Simulation summary

HfO2, Al migration by the interstitial mechanism, polar orthorhombic, charge +1 by CCSD(T) embedded in RPA+ (remark: The region's orbitals weren't clearly set apart from the rest in both structures, so the two regions may not be alike; this method missed its lab check) → migration barrier (along [0 0 1]) 2.13 eV
Bi3Sr (No. 221), neutral bismuth vacancy defect (v_Bi), at the Bi-rich extreme by r2SCAN+rVV10 → formation energy 0.55 eV
Bi7O18Ta3 (No. 1), interstitial hydrogen atom (H_i), defect formation energy minimized over growth conditions by r2SCAN with HSE06 band edges → formation energy with Fermi level at valence band top (charge +1) -1.36 eV, formation energy with Fermi level at valence band top (charge -1) 4.10 eV
Cu4In2ScTi(001) (No. 123), outermost layer 2 Cu, subsurface TiIn by DFT-r2SCAN → work function 4.53 eV
AuBaIn2Pd(001) (No. 129), outermost layer Au, subsurface 2 In by DFT-r2SCAN → work function 4.65 eV
GaInO4Zn (No. 10), magnesium–vacancy defect pair (Mg_Zn–v_Zn), modeled as an ordered alloy by PBE0 → binding energy (positive if they attract) (Mg_Zn(0) + v_Zn(-2) → Mg_Zn–v_Zn(-2)) 0.05 eV
CuOSbSe2Sr (No. 11), vanadium atom occupying a copper lattice site by r2SCAN with HSE06 band edges (remark: further charges may be stable) → transition level above valence band (+1/-1) 1.35 eV, transition level below conduction band (+1/-1) 0.51 eV, transition level above valence band (-1/-2) 1.73 eV, transition level below conduction band (-1/-2) 0.13 eV, transition level above valence band (-2/-4) 1.79 eV, transition level below conduction band (-2/-4) 0.07 eV
Ba2S4Si (No. 62) by r2SCAN+rVV10 → volume 25.9 Å³ per atom
La3Si2(100) (No. 127), outermost layer La, subsurface Si by DFT-r2SCAN → work function 2.63 eV
C4H4N4O2Zn (P21/c), (10-2) surface, ending in H over O, from the bulk band edges by r2SCAN+rVV10 → electron affinity 2.15 eV
Cu4Sc3Si4(001) (No. 71), outermost layer ScSi2, subsurface Sc by DFT-r2SCAN → work function 4.63 eV
AlIn2P3(100) (No. 119), outermost layer AlIn2P3, subsurface AlIn2P3, from the bulk band edges by DFT-r2SCAN → electron affinity 3.74 eV
hexagonal Li3P (P63/mmc), interstitial H, in the growth that favours it most by r2SCAN with HSE06 band edges (remark: further charges may be stable) → formation energy with Fermi level in mid gap 1.21 eV
gamma-O7Si2Y2, praseodymium atom occupying an yttrium lattice site (Pr_Y), defect formation energy minimized over growth conditions by r2SCAN with HSE06 band edges → formation energy with Fermi level in mid gap 0.29 eV
Cr4Al13Si4 (F-43m), (100) surface, ending in 5 Al over Al by DFT-r2SCAN → work function 4.24 eV
C10H15CaNO9P2(001) (No. 2), outermost layer H, subsurface O by r2SCAN+rVV10 → surface energy 0.40 J/m²